Within transition-state theory on rev-vdW-DF2//r²SCAN+rVV10 (no better than guessing on published processes), the initial uptake of RuO4 after the inhibitor butanal (100 Pa; a layer with a one-molecule gap in each cell wherever it stays) on pristine Ru(0001) compared to a-SiO2 with a surface OH density of 4.1 per nm² (precursor at 10 Pa) (remark: this method missed its lab check on sticking probabilities; first steps on ideal surfaces, not a film's selectivity; one patch of a glass that a learned potential made; the limits are for a further step that takes 1 s or no time; the slab has a lower form; this approach missed its lab check on selectivity; uptake on Ru(0001) may be too high) is found to have a lower limit of log_10[R_uptake(Ru(0001))/R_uptake(SiO2)] at 150 °C of 12.2, a lower limit of log_10[R_uptake(Ru(0001))/R_uptake(SiO2)] at 250 °C of 10.7, a lower limit of log_10[R_uptake(Ru(0001))/R_uptake(SiO2)] at 350 °C of 9.6, an upper limit of the log10 uptake-rate ratio Ru(0001)/SiO2 at 150 °C of 24.7, an upper limit of the log10 uptake-rate ratio Ru(0001)/SiO2 at 250 °C of 23.1 and an upper limit of the log10 uptake-rate ratio Ru(0001)/SiO2 at 350 °C of 21.9.